Calculated properties

Calculations on K dissolved in IrO₂ (P4₂/mnm) (element-rich limits at μ_i = μ_i(pure element) or where a vacancy formation energy reaches zero, other compounds neglected) with RPBE on r2SCAN geometries (remark: the same calculation in r2SCAN missed its lab check; this route is in doubt) yield an Ir-rich equilibrium activation enthalpy of diffusion via V_Ir, with its most stable site as the zero of energy of 5.73 eV and an activation energy for Ir-vacancy-mediated diffusion at equilibrium under O-rich conditions, referenced to the most stable site of 3.90 eV.
Calculations on Mn dissolved in IrSi (Pnma) (element-rich limits at μ_i = μ_i(pure element) or where a vacancy formation energy reaches zero, other compounds neglected) with r²SCAN (remark: this method missed its lab check) yield an Ir-rich equilibrium activation enthalpy of diffusion via V_Ir, with its most stable site as the zero of energy of 4.38 eV and an activation energy for Ir-vacancy-mediated diffusion at equilibrium under Si-rich conditions, referenced to the most stable site of 2.86 eV.